DFT results

the gas-phase reaction SeHCl → SeCl + H | PBE0-D3(BJ) | Se-L bond length in the reactant (L = leaving ligand, bound through H): 1.469 Å | total Wiberg-Mayer bond order to the dissociating ligand: 0.97 | reciprocal of the compliance constant of the bond that breaks: 340 N/m | atoms-in-molecules (AIM) charge on the leaving ligand in the reactant: -0.08 e | vertical electronic dissociation energy (unrelaxed fragments): 315 kJ mol⁻¹